Simulation summary

We ran r²SCAN on Au2CdGeSe2Te2 in Fmm2 and found that its density is 7.151 g/cm³, its mean distance to the nearest neighbour is 2.566 Å, its lattice constant a is 8.698 Å, its lattice constant b is 8.792 Å, its lattice constant c is 12.05 Å and its mean distance from the Au site to its 4 nearest neighbours is 2.657 Å.